amorphous In-Ga-Zn oxide (In:Ga:Zn = 2:2:1), Ga atom (bonded to 5 O at 1.89 to 2.00 Å), defect-free, quenched sample 6; HSE06 on r2SCAN geometries (remark: such values missed their lab check; a learned potential made the glass); NQCC C_Q for Ga-71: 21.2 MHz
low-density non-crystalline InGaZnO4 (mass density 4.75 g/cm³), Ga atom (bonded to 5 O; 3.29 Å from the defect) at an O vacancy (charge 0; the missing O was bonded to 2 In and 1 Zn; nearest metals In at 1.8 Å, Zn at 2.2 Å, In at 2.5 Å, Ga at 3.3 Å and In at 3.6 Å); LAK on r2SCAN geometries (remark: such values missed their lab check; a learned potential made the glass; includes a lasting rearrangement of the glass); NQCC C_Q for Ga-71: 12.4 MHz
amorphous mixed oxide of indium, gallium and zinc in the atomic proportions 1:2:1, Ga atom (bonded to 5 O at 1.86 to 2.00 Å), defect-free, melt-quenched sample 3; DFT (r2SCAN) (remark: such values missed their lab check; a learned potential made the glass); NQCC C_Q for Ga-71: 14.2 MHz; η (EFG): 0.38
amorphous InGaO_x (In/Ga = 1/1), Ga atom (bonded to 5 O; 2.91 Å from the defect) at interstitial H (charge -1; as a hydroxyl; nearest metals In at 2.7 Å, In at 2.7 Å, Ga at 2.9 Å, In at 3.0 Å and In at 3.0 Å); LAK on r2SCAN geometries (remark: such values missed their lab check; a learned potential made the glass; metals trap two of the electrons, and in HSE06 such forms are almost never as stable as charge +1); NQCC C_Q for Ga-71: 20.1 MHz
amorphous GaZnO_x (Ga/Zn = 2/1), Ga atom (bonded to 5 O; 3.28 Å from the defect) at an O vacancy holding two H (charge 0; as two H on metals; the missing O was bonded to 3 Ga; nearest metals Ga at 1.9 Å, Ga at 2.0 Å, Ga at 2.4 Å, Ga at 3.3 Å and Ga at 3.4 Å); DFT (r2SCAN) (remark: such values missed their lab check; a learned potential made the glass); NQCC C_Q for Ga-71: -17.2 MHz; η (EFG): 0.42
amorphous mixed oxide of indium, gallium and zinc in the atomic proportions 3:1:2, Ga atom (bonded to 4 O; 3.77 Å from the defect) at an O vacancy holding one H (charge +1; as H on metal; the missing O was bonded to 3 In; nearest metals In at 2.1 Å, In at 2.2 Å, In at 2.6 Å, Zn at 3.3 Å and Zn at 3.5 Å); HSE06 on r2SCAN geometries (remark: such values missed their lab check; a learned potential made the glass); NQCC C_Q for Ga-71: 25.3 MHz
amorphous In-Ga-Zn oxide (In:Ga:Zn = 1:3:2), Ga atom (bonded to 4 O; 2.30 Å from the defect) at an O vacancy holding one H (charge -1; as H on metal; the missing O was bonded to 2 Ga and 1 Zn; nearest metals Zn at 1.2 Å, Ga at 1.8 Å, Ga at 2.2 Å, Zn at 3.1 Å and Zn at 3.6 Å); LAK on r2SCAN geometries (remark: such values missed their lab check; a learned potential made the glass; metals trap two of the electrons, and in HSE06 such forms are almost never as stable as charge +1; includes a lasting rearrangement of the glass); NQCC C_Q for Ga-71: 14.1 MHz
amorphous mixed oxide of indium, gallium and zinc in the atomic proportions 1:4:1, Ga atom (bonded to 4 O; 3.93 Å from the defect) at an O vacancy (charge 0; the missing O was bonded to 3 Ga; nearest metals Ga at 1.4 Å, Ga at 1.6 Å, Ga at 2.1 Å, Ga at 2.8 Å and Ga at 3.4 Å); HSE06 on r2SCAN geometries (remark: such values missed their lab check; a learned potential made the glass); NQCC C_Q for Ga-71: 17.4 MHz
amorphous Ga-Zn oxide (Ga:Zn = 5:1), Ga atom (bonded to 4 O; 3.25 Å from the defect) at an O vacancy holding one H (charge -1; as H on metal; the missing O was bonded to 2 Ga and 1 Zn; nearest metals Ga at 1.2 Å, Ga at 1.8 Å, Zn at 2.5 Å, Ga at 3.3 Å and Ga at 3.3 Å); LAK on r2SCAN geometries (remark: such values missed their lab check; a learned potential made the glass; metals trap two of the electrons, and in HSE06 such forms are almost never as stable as charge +1); NQCC C_Q for Ga-71: 8.9 MHz
a-Ga2O3, Ga atom (bonded to 4 O; 3.78 Å from the defect) at an O vacancy (charge 0; the missing O was bonded to 3 Ga; nearest metals Ga at 1.6 Å, Ga at 1.6 Å, Ga at 3.0 Å, Ga at 3.1 Å and Ga at 3.8 Å); HSE06 on r2SCAN geometries (remark: such values missed their lab check; a learned potential made the glass); NQCC C_Q for Ga-71: -14.9 MHz
amorphous In-Ga-Zn oxide (In:Ga:Zn = 2:1:3), Ga atom (neighbours O at 1.84, 1.85 and 1.86 Å; H at 1.61 Å; nearest metal In at 3.03 Å; 1.61 Å from the defect) at an O vacancy holding two H (charge 0; as two H on metals; the missing O was bonded to 1 In, 1 Ga and 2 Zn; nearest metals Ga at 1.9 Å, Zn at 2.1 Å, Zn at 2.1 Å, In at 2.4 Å and Zn at 3.3 Å); HSE06 on r2SCAN geometries (remark: such values missed their lab check; a learned potential made the glass); NQCC C_Q for Ga-71: 14.6 MHz; η (EFG): 0.68
amorphous mixed oxide of indium, gallium and zinc in the atomic proportions 4:2:3, Ga atom (bonded to 4 O; 3.76 Å from the defect) at an O vacancy holding one H (charge +1; as H on metal; the missing O was bonded to 2 In and 2 Zn; nearest metals In at 2.0 Å, Zn at 2.2 Å, In at 2.3 Å, Zn at 2.6 Å and In at 3.4 Å); DFT (r2SCAN) (remark: such values missed their lab check; a learned potential made the glass); NQCC C_Q for Ga-71: 17.0 MHz; η (EFG): 0.51
amorphous In-Ga-Zn oxide (In:Ga:Zn = 1:1:2), Ga atom (bonded to 5 O; 2.49 Å from the defect) at an O vacancy holding one H (charge +1; as H on metal; the missing O was bonded to 1 In, 1 Ga and 2 Zn; nearest metals Zn at 1.6 Å, In at 2.0 Å, Ga at 2.5 Å, Zn at 3.1 Å and Zn at 3.3 Å); HSE06 on r2SCAN geometries (remark: such values missed their lab check; a learned potential made the glass; includes a lasting rearrangement of the glass); NQCC C_Q for Ga-71: -28.2 MHz
amorphous mixed oxide of indium, gallium and zinc in the atomic proportions 2:1:2, Ga atom (bonded to 4 O; to 5 O without the defect; 3.23 Å from the defect) at an O vacancy holding two H (charge 0; as two H on metals; the missing O was bonded to 1 In, 1 Ga and 2 Zn; nearest metals Zn at 2.0 Å, Zn at 2.0 Å, Ga at 2.5 Å, In at 2.8 Å and Zn at 3.1 Å); DFT (r2SCAN) (remark: such values missed their lab check; a learned potential made the glass; includes a lasting rearrangement of the glass); NQCC C_Q for Ga-71: 21.9 MHz; η (EFG): 0.65
amorphous In-Ga-Zn oxide (In:Ga:Zn = 2:3:1), Ga atom (bonded to 5 O at 1.88 to 2.03 Å), defect-free, quenched sample 1; r2SCAN with semicore states (remark: such values missed their lab check; a learned potential made the glass; the sign means little, as η is near 1); NQCC C_Q for Ga-71: 11.9 MHz
amorphous GaZnO_x (Ga/Zn = 1/1), Ga atom (bonded to 4 O at 1.84 to 1.98 Å), defect-free, melt-quenched sample 2; HSE06 on r2SCAN geometries (remark: such values missed their lab check; a learned potential made the glass); NQCC C_Q for Ga-71: 25.4 MHz
amorphous InGaO_x (In/Ga = 3/1), Ga atom (bonded to 5 O at 1.85 to 2.09 Å), defect-free, melt-quenched sample 3; r2SCAN with semicore states (remark: such values missed their lab check; a learned potential made the glass); NQCC C_Q for Ga-71: -29.9 MHz
amorphous InGaO_x (In/Ga = 1/2), Ga atom (bonded to 5 O and 1 H; to 6 O without the defect; 1.83 Å from the defect) at an O vacancy holding two H (charge 0; as two H on metals; the missing O was bonded to 4 Ga; nearest metals Ga at 1.6 Å, Ga at 2.1 Å, Ga at 2.3 Å, Ga at 2.3 Å and Ga at 3.2 Å); LAK on r2SCAN geometries (remark: such values missed their lab check; a learned potential made the glass); NQCC C_Q for Ga-71: -11.7 MHz
amorphous mixed oxide of indium, gallium and zinc in the atomic proportions 1:3:6, Ga atom (bonded to 5 O at 1.82 to 2.05 Å), defect-free, melt-quenched sample 4; HSE06 on r2SCAN geometries (remark: such values missed their lab check; a learned potential made the glass); NQCC C_Q for Ga-71: -17.2 MHz